DFT-HSE06 gives a Si vacancy near the interface of nitrided SiO$_2$ on the polar faces of 4H-SiC (5.8 Å into the 4H-SiC from interface 1, the Si face, (0001), of 4H-SiC against nitrided SiO2, at a site bonded to 4 C) (remark: one site in one model; one charge is only metastable; this method missed its lab check) a defect level (-2/-3) above E$_V$ of 4H-SiC of 3.45 eV, an E$_C$ − E(-2/-3) for 4H-SiC of -0.32 eV, a trap energy E$_T$ − E$_V$ for the -2/-3 transition, with respect to the a-SiO$_2$ valence band of 5.95 eV and an energy from the -2/-3 transition level up to the amorphous SiO$_2$ CBM of 1.53 eV.